Simulation summary

At the r2SCAN level, Ge$_{3}$As$_{2}$ (space group C2/m, No. 12) shows a volume per atom of 25.0 A^3/atom.
At the r2SCAN level, Li2PtSn (space group F-43m) shows a volume per atom of 15.7 A^3/atom.